According to PBE0@PBE, Si3GeO8 (Pmmm) (+1.5% uniaxial strain along [100], other dimensions held) has a calculated energy band gap of 6.6 eV.
At the B3LYP level, Bi₂FeAlO₆ (#146) (+1.5% equibiaxial strain in (0001)) shows a calculated energy band gap of 3.2 eV.
According to LDA, AlBAs<sub>2</sub> (Pmm2) has a calculated energy band gap of 0.3 eV.
At the RPBE level, BaMg2As2 (P-3m1) (on the lattice of BaMg2P2) shows a calculated energy band gap of 1.1 eV.
According to PBE+D3(BJ), Re<sub>2</sub>Mo<sub>2</sub>S<sub>5</sub>Se<sub>3</sub> (Cm) has a calculated energy band gap of 0.0 eV.
According to RPBE, L12 AuPd<sub>3</sub> (Pm-3m) (-2% biaxial strain in the (110) plane) has a calculated energy band gap of 0.0 eV.
At the PW91 level, Ta<sub>4</sub>Li<sub>5</sub>O<sub>8</sub> (F-43m) (remark: doubtful: a missing or small moment may come from starting with too little spin, or none) shows a calculated energy band gap of 0.0 eV.
According to HSE06@PBE, In<sub>4</sub>Te<sub>5</sub>S (Cm) has a calculated energy band gap of 1.3 eV.
At the B3PW91 level, zinc-blende cadmium sulphide (-0.5% biaxial strain in the (110) plane) shows a calculated energy band gap of 2.3 eV. In the lab, unstrained CdS (sphalerite, F-43m) shows a band gap of 2.4 eV.
At the r²SCAN level, Al<sub>5</sub>Hf<sub>3</sub> (Pmmm) shows a calculated energy band gap of 0.0 eV.
According to revTPSS, PZT 50/50 (Pmm2) (at 15 GPa) has a calculated energy band gap of 2.3 eV.
According to GW (G0W0@PBEsol), GaAlN2 (P3m1) (+2% uniaxial strain along [11-20]) has a calculated energy band gap of 4.2 eV.